- gaseous TaF3Cl2: PBE0-D3(BJ) electric dipole moment 0.64 D, E(HOMO) -10.24 eV, calculated HOMO-LUMO energy gap 7.31 eV, zero point energy 24.4 kJ/mol, standard molar entropy S°_m(298 K) 380 J/(mol K), harmonic wavenumber of the strongest infrared band 659 cm^-1
- isolated neutral Ar–Sr atom pair, lowest electronic state located, positive if the negative end points away from Sr: scalar-relativistic r²SCAN electric dipole moment μ(r = 1.2 Å) -0.62 D, electric dipole moment μ(r = 1.3 Å) -0.86 D, electric dipole moment μ(r = 1.4 Å) -0.21 D, electric dipole moment μ(r = 1.5 Å) 0.08 D, electric dipole moment μ(r = 1.6 Å) 0.06 D, electric dipole moment μ(r = 1.8 Å) -0.59 D
- isolated neutral Cu–Y atom pair, lowest electronic state located, positive if the negative end points away from Y: scalar-relativistic r²SCAN electric dipole moment μ(r = 2 Å) 2.18 D, electric dipole moment μ(r = 2.2 Å) 0.81 D
- gaseous ZrF4(CO), name: carbonyltetrafluorozirconium: ωB97M-V without VV10//ωB97X-D3(BJ) electric dipole moment 2.30 D
- gaseous SnCl4(NCMe), name: (acetonitrile)tetrachlorotin: ωB97M-V without VV10//ωB97X-D3(BJ) electric dipole moment 8.22 D
- isolated neutral C–Sn atom pair, lowest electronic state located, positive if the negative end points away from Sn: scalar-relativistic r²SCAN electric dipole moment μ(r = 0.15 Å) -0.26 D, electric dipole moment μ(r = 0.2 Å) -0.01 D, electric dipole moment μ(r = 0.25 Å) 0.17 D, electric dipole moment μ(r = 0.3 Å) -0.03 D, electric dipole moment μ(r = 0.35 Å) -0.60 D, electric dipole moment μ(r = 0.4 Å) -1.44 D
- gaseous IrCl(CO)4: ωB97X-D3(BJ) electric dipole moment 3.77 D
- gaseous SiBr2Cl2: PBE0-D3(BJ) μ 0.20 D, HOMO energy (E_HOMO) -8.80 eV, calculated HOMO–LUMO energy gap 7.43 eV, zero-point vibration energy 16.5 kJ/mol, S° at 298 K 369 J/(mol K)
- isolated neutral C–Co atom pair, lowest electronic state located, positive if the negative end points away from Co: scalar-relativistic r²SCAN electric dipole moment μ(r = 0.1 Å) -0.18 D, electric dipole moment μ(r = 0.125 Å) -0.01 D, electric dipole moment μ(r = 0.15 Å) 0.24 D, electric dipole moment μ(r = 0.2 Å) 0.57 D, electric dipole moment μ(r = 0.25 Å) -1.71 D, electric dipole moment μ(r = 0.3 Å) -2.07 D
- gaseous TiCp(NEtMe)3: PBE0-D3(BJ) electric dipole moment 0.40 D, E(HOMO) -5.60 eV, calculated HOMO-LUMO energy gap 4.88 eV, zero point energy 1093.7 kJ/mol, standard molar entropy S°_m(298 K) 652 J/(mol K), harmonic wavenumber of the strongest infrared band 2974 cm^-1
- gaseous MoO(CH3O)(OH)Br2: ωB97X-D3(BJ) electric dipole moment 2.74 D
- gaseous SeO3, name: selenium trioxide: ωB97M-V without VV10//ωB97X-D3(BJ) electric dipole moment 0.00 D
- isolated neutral B–In atom pair, lowest electronic state located, positive if the negative end points away from In: scalar-relativistic r²SCAN electric dipole moment μ(r = 1.5 Å) 1.29 D, electric dipole moment μ(r = 1.6 Å) 1.28 D, electric dipole moment μ(r = 1.8 Å) 1.44 D, electric dipole moment μ(r = 2 Å) 1.76 D
- gaseous Co(C7H10N2)2(C8H5F3NO)2 (C7H10N2 has SMILES CN(C)c1ccncc1, C8H5F3NO has SMILES [O-]C(=Cc1ccccn1)C(F)(F)F), from the crystal with space group P-1, 1 formula unit per primitive cell: rev-vdW-DF2 (remark: a free molecule has an imaginary mode) electric dipole moment 0.06 D, d_avg(Co–O) 2.009 Å, d_avg(Co–N) 2.149 Å
- gaseous AsOBr, name: bromooxoarsenic: ωB97M-V without VV10//ωB97X-D3(BJ) electric dipole moment 2.77 D
- gaseous AlCpH, name: (cyclopentadienyl)hydridoaluminium: ωB97M-V without VV10//ωB97X-D3(BJ) electric dipole moment 1.37 D